La2Co13Si4 [#12] | DFT-PBE | net magnetic moment μ 0.65 Bohr magnetons per atom
AcTeI [#129] | r2SCAN+rVV10 | theoretical E_g 1.08 eV
Sr2MnMoO6 [#148] | DFT-r2SCAN | net magnetic moment μ 0.00 Bohr magnetons per atom
BiCmBr6 [#146] | DFT-PBEsol | Hubbard-I promotion energy of an f electron into empty conduction states 5.9 eV